First-principles data

We ran r2SCAN+U on MnH2CPO6 [C2/m, #12] and found that its P 3p electron count per atom (filled states) is 1.1, its band center ε_3p − E_VBM of occupied P states is -6.54 eV, its O 2p electron count per atom (filled states) is 5.0 and its band center ε_2p − E_VBM of occupied O states is -4.17 eV.

When SrAg4Al6 [P-6m2, #187] is calculated with r²SCAN, the real relative permittivity (n² − k²) at 633 nm is -14 and the dielectric loss factor ε″ at 633 nm wavelength is 23.

When La6Ru2RhPt [R3, #146] is calculated with r²SCAN, the D(EF) is 0.51 per eV per atom.

We ran r²SCAN on tin(IV) pyrophosphate [P21/c, #14] and found that its ΔEf is -2.23 eV per atom.

We ran r²SCAN on BaAu3Sn [I4mm, #107] and found that its worst-axis resistivity scaling figure of merit ρ0 × λ is 25.1 ×10⁻¹⁶ Ω m².

When T′-lanthanum cuprate [I4/mmm, #139] is calculated with r²SCAN, the density of states effective mass for electrons is 2.3 m_e, the effective density of states for electrons at T = 300 K is 8.9e+19 per cm³, the energy separation to the next conduction band of the same spin is 4.12 eV, the valence-band hole effective mass is 0.53 m_e, the valence band DOS mass is 2.7 m_e and the VB effective density of states at 300 K is 1.1e+20 per cm³.

When Rb3Ru2O8 [R-3m] is calculated with HSE06, the calculated Eg (direct) is 0.21 eV.

When ScMo2Fe9 [R-3m, #166] is calculated with r²SCAN, the magnetic moment at the Sc site is -0.43 Bohr magnetons and the magnetic moment at the Mo site is -0.28 Bohr magnetons.

When YHfPd2 [P4/mmm] is calculated with r²SCAN, the Drude plasma energy ħΩ_p is 4.98 eV, the vF,rms is 4.70 ×10⁵ m/s, the λ × ρ0 is 10.2 ×10⁻¹⁶ Ω m², the minimum plasma frequency is 3.87 eV, the highest plasma frequency ωp in any direction is 5.46 eV and the ρ × λ (best axis) is 8.93 ×10⁻¹⁶ Ω m².

We ran r2SCAN+rVV10 on SiHTe [C2/m, #12] and found that its main component Vzz of the EFG tensor at Si is -4.70 ×10²¹ V/m², its (Vxx − Vyy)/Vzz at the Si site is 0.79, its main component Vzz of the EFG tensor at H is 1.33 ×10²¹ V/m², its (Vxx − Vyy)/Vzz at the H site is 0.00, its absolute value of the nuclear quadrupole coupling constant of hydrogen is 0.092 MHz and its highest nuclear quadrupole resonance frequency of hydrogen is 0.069 MHz.

When Er5Pt3 [P63/mcm, #193] is calculated with r²SCAN, the volume per atom is 22.8 A^3/atom.

When FrDyTe4 [P4/nbm, #125] is calculated with r2SCAN+rVV10, the energy spacing of the two uppermost valence bands is 0.77 eV.

When V6AlSb [Amm2] is calculated with r²SCAN, the main component Vzz of the EFG tensor at Al is 0.58 ×10²¹ V/m², the (Vxx − Vyy)/Vzz at the Al site is 0.24, the absolute value of the nuclear quadrupole coupling constant of aluminum is 2.07 MHz, the highest nuclear quadrupole resonance frequency of aluminum is 0.614 MHz, the main component Vzz of the EFG tensor at Sb is 2.37 ×10²¹ V/m² and the (Vxx − Vyy)/Vzz at the Sb site is 0.10.

When ScPaBr6 [C2/m] is calculated with r2SCAN+rVV10 shifted to the HSE06 gap, the long-wavelength index of refraction is 2.61, the high-frequency relative permittivity is 6.83, the n(589 nm) is 1.49, the optical birefringence (λ → ∞) is 1.568, the birefringence Δn at 589 nm is 1.357 and the direct absorption edge (α = 1 μm⁻¹) is 1.11 eV.

When La4Bi2SbN2 [C2/m, #12] is calculated with r2SCAN+rVV10, the Bader volume averaged over La sites is 23.3 Å³, the Bader volume averaged over Bi sites is 46.6 Å³, the Bader volume averaged over Sb sites is 37.9 Å³ and the Bader volume averaged over N sites is 17.3 Å³.

We ran r2SCAN+U on Li4Mn3Cr(PO4)4 [Pm, #6] and found that its magnetization M is 0.04 μB/atom.